- ZnF2 (Fd-3m): GGA-PBE ρ 1.98 g cm⁻³, atomization energy per atom 3.34 eV atom⁻¹; vs measured: ZnF2 (P42/mnm): density 5 g/cm³ (298 K), cohesive energy 3.63 eV per atom (heats of formation)
- CsPbO(CO3) (C2): r²SCAN calculated minimum direct energy gap 2.64 eV
- half-Heusler ZrPdPb: GGA-PBE V/N 23 A^3/atom
- Cs2LiInH6 (cesium lithium indium hydride) (P-3m1): r2SCANh calculated energy band gap 2.8 eV
- K2Ge4Se4S5 (P1): r²SCAN magnetization M 0.0 μ_B/atom
- La6Pb2CN (Fm-3m): r²SCAN V/N 28 A^3/atom
- HfTaGaC (hafnium tantalum gallium carbide) (R3m): r²SCAN V/N 15 A^3/atom
- LaNi12Be (Fm-3c): r2SCAN+rVV10 ρ 8.40 g cm⁻³, decomposition energy (negative if stable) 34 meV atom⁻¹, atomization energy per atom 4.92 eV atom⁻¹, electronic DOS g(EF) 1.07 per eV per atom
- NaBeP (sodium beryllium phosphide) (P4/nmm): DD-r2SCANH excess of the smallest direct bandgap over the fundamental bandgap at the DD-r2SCANH level 0.07 eV
- LiTlO2 (I-42d): r²SCAN calculated energy band gap 0.9 eV
- Sr3FeN3 (strontium iron nitride) (P63/m): r²SCAN largest atom-resolved magnetic moment 1.69 μB, spontaneous magnetization 0.00 T, unsigned degree of spin polarisation at EF 0.0 %, energy change from FM to the most stable non-FM ordering -62 meV per magnetic atom
- CaCe2Os3Si3 (calcium cerium osmium silicide) (P4/nmm): r²SCAN V/N 20 A^3/atom
- Rb2NaAsBr6 (Fm-3m): r²SCAN electronic part of the relative permittivity at the r²SCAN level 3.60
- CaNb2N4 (calcium niobium nitride) (P2/c): r2SCAN+rVV10 E_form -1.3 eV atom⁻¹
- U4Ru7Ge6 (uranium ruthenium germanide) (Im-3m): r²SCAN ρ 12.00 g cm⁻³, decomposition energy (negative if stable) -46 meV atom⁻¹, atomization energy per atom 5.83 eV atom⁻¹, electronic DOS g(EF) 1.12 per eV per atom
- Ba2NiH5 (barium nickel hydride) (I4mm): r²SCAN largest atom-resolved magnetic moment 0.73 μB, spontaneous magnetization 0.00 T, energy change from FM to the most stable non-FM ordering -42 meV per magnetic atom
- CsTmZnSe3 (cesium thulium zinc selenide) (Cmcm): r²SCAN E_form -1.7 eV atom⁻¹
- CsNi2Te2 (I4/mmm): GGA-PBE magnetization M 0.0 μ_B/atom
- Li3Cu2Cr5Se10 (lithium copper chromium selenide) (R3m): r2SCAN+rVV10 E_form -0.9 eV atom⁻¹
- Mn2UO6 (manganese uranium oxide) (P-31m): r2SCAN+U V/N 11 A^3/atom
- Pb9C36ClF17 (P1): r2SCAN+rVV10 bulk modulus B0 78 GPa
- A-site-ordered perovskite CaCu3Cr4O12: r²SCAN ρ 5.57 g cm⁻³, decomposition energy (negative if stable) 24 meV atom⁻¹, atomization energy per atom 4.99 eV atom⁻¹, electronic DOS g(EF) 0.58 per eV per atom
- NaLi2Sb (sodium lithium antimonide) (Fm-3m): r²SCAN modulus of rigidity (G) 25.5 GPa, Young's modulus 60 GPa
- RbCuThS3 (rubidium copper thorium sulfide) (Pnma): r²SCAN E_form -1.6 eV atom⁻¹